hydroxylated m-ZrO<sub>2</sub>(-111), bridging OH coverage 4.5 nm⁻², full inhibitor layer of butanethiol (bound by BuSH + OH* → C4H9S* + H2O), inhibitor coverage 3.0 nm⁻² (molecules), 1.33 nm² cell by r²SCAN+rVV10 → highest occupied level of the slab relative to vacuum -5.61 eV, energy of the slab's lowest empty electronic level with the vacuum level at zero -2.43 eV
a-SiCN:H (21 at.% H, Si<sub>46</sub>N<sub>32</sub>C<sub>26</sub>H<sub>28</sub>), one CO molecule, saddle point at one cell's bottleneck, ring of 11 Si + 7 C + 4 N, center 1.87 Å from the closest atom of the pristine glass, closest contact d(O–H) = 2.07 Å by r²SCAN+rVV10 (remark: the glass is a bond-switching model; for the intact gas, which may also react with the glass) → rigid-host harmonic ω<sub>max</sub> of the guest 2130 cm^-1, harmonic vibrational frequency of the guest's 2nd highest mode with the glass atoms frozen 290 cm^-1, harmonic vibrational frequency of the guest's 3rd highest mode with the glass atoms frozen 190 cm^-1, 4th highest harmonic frequency of the guest (host atoms fixed) 170 cm^-1, 5th highest harmonic frequency of the guest (host atoms fixed) 80 cm^-1
amorphous mixed oxide of indium, gallium and zinc in the atomic proportions 1:3:2, O atom (bonded to 1 In and 2 Ga; 3.82 Å from the defect) at interstitial H (charge +1; as a hydroxyl; nearest metals Ga at 2.4 Å, Ga at 2.5 Å, Ga at 2.5 Å, Ga at 2.7 Å and In at 3.2 Å) by LAK on r²SCAN geometries (remark: such values missed their lab check; a learned potential made the glass) → oxygen-17 quadrupolar coupling C_Q 4.66 MHz
nickel monoaluminide in Pm-3m, point defect Ru<sub>Ni</sub> by r²SCAN + defect scattering theory (remark: not checked against measurements) → Δρ<sub>0</sub>/c in the dilute limit 5.93 μΩ cm per at.%
alpha-titanium silicocarbide, r²SCAN geometry by HSE06 → a-axis ρ₀λ figure of merit in the constant-mean-free-path approximation 15.3 ×10⁻¹⁶ Ω m², (ρ₀λ)_c, constant mean free path 14.1 ×10⁻¹⁶ Ω m², resistivity times electron mean free path (same λ for all states, from the directional mean of the conductivity) 14.9 ×10⁻¹⁶ Ω m²
[Mn(C<sub>2</sub>H<sub>3</sub>O<sub>2</sub>)(H<sub>2</sub>O)<sub>4</sub>]⁺ in aqueous solution, octahedral, sextet, ligand bound by 2 carboxyl O; ligand, in any protonation state: acetate by ωB97M-V/SMD//B3LYP-D4 with 12 explicit outer waters (remark: a structure keeps a stray imaginary mode) → sum of IAO charges on the outer-shell water molecules 0.31 e
substitutional N on the O site in amorphous In-Ga-O (In:Ga = 1:5), Ga–O bond distances of 1.87, 1.91 and 1.92 Å at this oxygen site before the defect is introduced by HSE06 (remark: a learned potential made the glass; not checked against measurements, and a related check on crystals missed; the RPA puts such levels lower in energy; one site in one model) → (−/+) defect level below the bottom of the conduction band 0.71 eV
chromium–ruthenium neutral-atom pair in isolation, lowest state found, referenced to the free atoms by scalar-relativistic MP2 (remark: not checked against measurements) → pair interaction energy at an interatomic distance of 0.3 Å 7038.8 eV, pair interaction energy at an interatomic distance of 0.35 Å 4704.2 eV, pair interaction energy at an interatomic distance of 0.4 Å 3280.7 eV, pair interaction energy at an interatomic distance of 0.45 Å 2353.1 eV, pair interaction energy at an interatomic distance of 0.5 Å 1726.7 eV, pair interaction energy at an interatomic distance of 0.6 Å 972.0 eV
indium–hafnium neutral-atom pair in isolation, lowest electronic state found, classical scattering, repulsive part of the potential, vs. center-of-mass energy by scalar-relativistic LDA (remark: not checked against measurements) → cross section for momentum transfer at an energy of 100 eV 5.38 Å², cross section for momentum transfer at an energy of 300 eV 3.45 Å², cross section for momentum transfer at an energy of 1000 eV 2.00 Å², cross section for momentum transfer at an energy of 3000 eV 1.13 Å²
InMe3 adsorbed on α-cristobalite SiO2(101) with 2.4 OSiMe3 and 2.4 OH per nm², non-dissociative adsorption, θ = 0.61 nm⁻² by CCSD(T)-corrected RPA+rSE//r²SCAN+rVV10 (remark: not checked against measurements; distant slab atoms move, so it may depend on the cell's size; one of several forms of this termination) → adsorbate binding energy E<sub>b</sub> (more negative = stronger binding) -0.62 eV
gas-phase reaction Mo(CO)6 → Mo(CO)5 + CO by CCSD(T)//PBE0-D3(BJ) → ΔH<sub>diss</sub>(298 K) of the bond 159.4 kJ mol⁻¹
holes self-trapped as a peroxide in the +2 charge state in amorphous indium zinc oxide (In:Zn atomic ratio 2:1), on atoms within a few Å of an O site at the top of the valence band, originally bonded to Zn at 1.90 Å, Zn at 1.91 Å, Zn at 1.98 Å, Zn at 2.11 Å, Fermi level at the conduction band minimum, against the perfect film by HSE06 (relaxed in HSE06) (remark: a learned potential made the glass; not checked against measurements, and a related check on crystals missed; one site in one model) → ΔE<sub>f</sub> (charge +2) 2.65 eV
Nb<sub>3</sub>Al<sub>2</sub>C in P4<sub>1</sub>32, r²SCAN geometry by PBEsol → ρ₀λ product (constant mean free path approximation) 36.6 ×10⁻¹⁶ Ω m²
alpha-Al2O3 in R-3c, Ge on Al's site next to interstitial H, in its lowest form at each charge by HSE06 (remark: the supercell may bias an open shell's anisotropy; not checked against measurements) → ε(0/-1) − E<sub>VBM</sub> at ΔV/V = -1.5% (hydrostatic) 5.978 eV, ε(0/-1) − E<sub>VBM</sub> at ΔV/V = +1.5% (hydrostatic) 5.698 eV, (0/-1) charge transition level above the VBM at -2% biaxial strain in the (001) plane 5.930 eV, (0/-1) charge transition level above the VBM at +2% biaxial strain in the (001) plane 5.536 eV, CTL (0/-1) referenced to the valence band edge at -1% strain, uniaxial loading along [100] 5.851 eV, CTL (0/-1) referenced to the valence band edge at +1% strain, uniaxial loading along [100] 5.783 eV
amorphous In-Ga-O with In:Ga = 2:1, O atom (bonded to 3 In; to 4 In without the defect; 1.66 Å from the defect) at interstitial H (charge +1; as a hydroxyl; nearest metals Ga at 2.5 Å, Ga at 2.6 Å, In at 2.7 Å, In at 2.8 Å and In at 2.9 Å) by HSE06 on r²SCAN geometries (remark: such values missed their lab check; a learned potential made the glass) → oxygen-17 quadrupolar coupling C_Q 3.25 MHz
amorphous In-Zn oxide (In:Zn = 1:1), H atom (neighbours Zn at 1.71 Å (which has 4 O), In at 2.09 Å (5 O); nearest O at 2.23 and 2.47 Å) with the most spin in its sphere at interstitial H (charge 0; as H on metal; nearest metals Zn at 1.7 Å, In at 2.1 Å, Zn at 2.4 Å, Zn at 2.9 Å and In at 3.0 Å) by HSE06 on r²SCAN geometries (remark: a learned potential made the glass; the structure isn't a minimum in HSE06; this form is never the stable one in HSE06) → A<sub>iso</sub>(¹H) 862 MHz, ¹H A-tensor principal value (smallest by absolute value) 860 MHz, principal ¹H hyperfine coupling constant of intermediate magnitude 861 MHz, largest-magnitude eigenvalue of the ¹H hyperfine matrix 865 MHz
single hydrogen atom at an oxygen vacancy site in amorphous In-Ga-Zn oxide, cation ratio In:Ga:Zn = 3:2:1, E<sub>F</sub> = E<sub>CBM</sub>, μ referenced to ½O<sub>2</sub> and ½H<sub>2</sub> by r2SCAN (remark: a learned potential made the glass; not checked against measurements; some of its traps are shallow in r2SCAN, and may ionise in a larger cell) → standard deviation of the defect formation energy across sites (q = -1) 0.43 eV
Ag at the Σ13 (431)[-111] symmetric tilt grain boundary in bcc Mo, substituting for Mo 2.9 Å from the boundary plane, one solute atom per 1.01 nm² by r2SCAN (remark: this method missed its lab check) → segregation energy ΔE<sub>seg</sub> from a bulk Mo substitutional site (negative if bound) -0.12 eV
oxidation by aqueous Br<sub>2</sub> of the Si–Si bond in silicon modeled as a SiH<sub>2</sub>(SiH<sub>3</sub>)–SiH<sub>3</sub> cluster, one-step oxidation, [etchant] = 1 M, 3 extra explicit H2O by ωB97M-V/C-PCM//B3LYP-D4 (remark: this method missed its lab check; the change with temperature is unreliable; a lower path may exist) → log₁₀(k<sub>TST</sub>/s⁻¹) per bond (80 °C, [etchant] = 1 M) -1.5
Rh(SiH<sub>3</sub>)(CO)<sub>2</sub>⁻ formation through loss of neutral CO in DEA to gaseous Rh(SiH<sub>3</sub>)(CO)<sub>3</sub> by PBE0-D3(BJ)//ωB97X-D3(BJ) (remark: not checked against measurements) → 0 K thermochemical threshold energy -0.22 eV
a-InGaZnO<sub>4</sub> obtained at a quenching rate of 3 K ps⁻¹, Ga atom (bonded to 4 O; 3.81 Å from the defect) at an O vacancy holding one H (charge +1; as H on metal; the missing O was bonded to 3 In; nearest metals In at 2.1 Å, In at 2.1 Å, In at 2.2 Å, Zn at 2.9 Å and Ga at 3.4 Å) by r2SCAN (remark: such values missed their lab check; a learned potential made the glass) → ⁷¹Ga quadrupole coupling constant (C_Q) -18.1 MHz, η<sub>Q</sub> 0.71
gaseous Ru(allyl)(cod)⁺, singlet, cation of: (allyl)(1,5-cyclooctadiene)ruthenium by PBE0-D3(BJ)//ωB97X-D3(BJ) → singlet–triplet splitting ΔE<sub>ST</sub> (triplet minus singlet, no ZPE) 0.25 eV
adsorbed Si<sub>2</sub>H<sub>6</sub> + adsorbed Cl → adsorbed SiH<sub>3</sub>SiH<sub>2</sub> + adsorbed HCl on Si-terminated NbSi<sub>2</sub>(10-12) by harmonic transition-state theory on r²SCAN+rVV10//rev-vdW-DF2 (remark: the same calculation in rev-vdW-DF2 missed its lab check on barriers) → log10 of the forward rate constant in s⁻¹ at 200 °C, per site at unit coverages -0.6, log10 of the forward rate constant in s⁻¹ at 300 °C, per site at unit coverages 1.9, log10 of the forward rate constant in s⁻¹ at 400 °C, per site at unit coverages 3.7, log10 of the reverse rate constant in s⁻¹ at 300 °C, per site at unit coverages 6.8
beta-gallia in C2/m, point defect V<sub>O</sub>, charge +1, spin 1/2, on the O site with 3 Ga at a mean 1.91 Å, about Cs symmetry, nucleus: O with 4 Ga at 1.87 to 2.07 Å, 1.87 Å from the atom with the most spin by HSE06 (remark: this charge is never the stable one) → ¹⁷O A-tensor eigenvalue of smallest magnitude -25.0 MHz, intermediate-magnitude principal value of the ¹⁷O hyperfine tensor -25.3 MHz, ¹⁷O principal hyperfine coupling constant (largest in magnitude) -43.3 MHz, core-polarization contribution to the ¹⁷O isotropic hyperfine coupling constant 4.39 MHz